First-principles data

formula; system; theory; remark; E_B^F(Zr 3d, solid) − E_B^V(Zr 3d, ZrF4 gas) [eV]
stack of ZrO2 (monoclinic, (010) orientation) between TiN(001) electrodes with its oxygen content raised by 5.5 atoms/nm²; "Zr atom (bonded to 8 O at 2.10 to 2.53 Å; 3.2 Å from the defect's centre; 3.0 Å into the monoclinic ZrO2(010) from the electrode's outer plane) at H on O's site (2.0 Å into the monoclinic ZrO2(010) from the electrode's outer plane) in a stack"; LAK ΔSCF on r2SCAN geometries; "atoms' shifts narrowly missed their lab check; one small model of the interface; includes a wider rearrangement of the stack; atoms move off their sites; a final state screened by an electron from the metal, up to 1 eV under the poorly screened one; the oxide's binding energies are probably too high"; -8.69